Calculated properties

Crystal & Space group & System & Theory & Remark & Result \\
\hline
Ag$_{3}$Ca$_{4}$Ge & R$\bar{3}$m, rhombohedral & silicon replacing germanium, 1/4 substitution & HSE06 & - & electronic density of states near the Fermi level (within about 0.4 eV) 0.370 states/eV per atom \\
Cs5CuAs2 & R-3m & (10-10) surface, 5.3 Å film & r2SCAN & - & mean nearest-neighbour distance 3.049 Å; slab thickness between the outermost nuclei 6.571 Å; smallest interatomic separation 2.286 Å \\
TaRu2In & P4/mmm & (110) surface, 4.5 Å film & PBEsol & - & surface energy γ 2.13 J/m² \\
ScYO$_{4}$ & Cm, monoclinic & lutetium replacing yttrium, 1/4 substitution & TASK & - & calculated largest E$_{g}$ near the Fermi energy 4.688 eV; calculated gap between the highest occupied and lowest unoccupied levels 4.688 eV \\
Cu$_{2}$Ag$_{3}$ (110) surface & P4mm, tetragonal & d$_{slab}$ = 8.1 Å & r2SCAN & doubtful & electronic density of states near the Fermi level (within about 0.2 eV) 0.321 states/eV per atom \\
W$_2$V$_2$S$_7$Se & Cm, No. 8 & neutral tungsten vacancy defect (Va$_{W}$) (next to 5 S and 1 Se), supercell size: 24 atoms, reference: pure elements & PET-OMat-S (machine-learned potential) & doubtful: it includes the strain energy of another functional's geometry & defect formation energy 5.93 eV \\
In$_{5}$AgY$_{3}$ & P31m, trigonal & neutral antisite indium on the yttrium sublattice, supercell of 27 atoms & r2SCAN & - & electronic density of states near the Fermi level (within about 0.4 eV) 0.429 states/eV per atom \\
AlAu$_{2}$Ti & - & (110) thin film, ~9 Å thick & r2SCAN & - & calculated band-gap energy 0.00 eV \\
Fe$_{2}$RuBa$_{3}$O$_{9}$ & P$\bar{3}$m1, trigonal & neutral missing oxygen atom (next to 1 Fe and 1 Ru), supercell of 30 atoms & PBEsol & doubtful & electronic density of states near the Fermi level (within about 0.4 eV) 0.431 states/eV per atom; degree of spin polarisation around E$_{F}$ 4.48 %; total spin magnetic moment of the cell 14.18 Bohr magnetons; highest spin magnetic moment among all atomic sites 3.084 Bohr magnetons \\
Al$_{2}$Mg$_{5}$Ca & C2/m, monoclinic & - & LDA & - & calculated band-gap energy 0.00 eV \\
Hf4TaSe10 & P-1 & La substituting for Hf (site 1 of 2), 1 in 8 & HSE06+D3(BJ) & doubtful: it includes the strain energy of another functional's geometry & energy of substitution -0.05 eV \\
Cu$_{4}$NiPtCo$_{2}$ (11$\bar{2}$0) surface & P3m1, trigonal & d$_{slab}$ = 6.4 Å & r²SCAN+rVV10 & - & magnetization M 0.59 μB/atom \\
AlPt$_{4}$Sc$_{2}$Si$_{3}$ & P$\bar{4}$m2, tetragonal & neutral antisite scandium on the platinum sublattice (site 3 of 3), 40-atom cell, μ$_{i}$ = μ$_{i}$(pure element) & MS-PBEl & doubtful: it includes the strain energy of another functional's geometry & defect formation energy 3.90 eV \\
Ga$_{3}$Pt$_{2}$Mg$_{4}$ & - & (100) thin film, approximately 14 Å thick, indexed in the ordered unit cell, with Li on the outermost Mg sites & HSE06 & - & calculated band-gap energy 0.00 eV \\
Au$_{3}$Te$_{6}$Br$_{2}$Cl & P1, triclinic & - & MACE-MPA-0 (machine-learned potential) & doubtful: it includes the strain energy of another functional's geometry & ΔH$_{f}$ -0.28 eV per atom \\
Mn6N & C2/m & neutral H interstitial, 28-atom cell & LDA & - & electronic density of states near the Fermi level (within about 0.4 eV) 1.127 states/eV per atom \\